compound; symmetry; system; method; result
MnNiAgGa; No. 99; -; DFT-PBE; "unit-cell edge length a 2.856 angstrom; unit cell dimension c 6.923 angstrom; crystallographic density D_x 8.562 g/cc; average nearest-neighbor distance 2.576 angstrom"
SiGe5N8; No. 6; under biaxial strain of -0.75% in the (010) plane; DFT-PBEsol; "strain energy E_s 2.151 meV atom⁻¹; mean in-plane stress σ_∥ (positive = tensile) -3.230 GPa"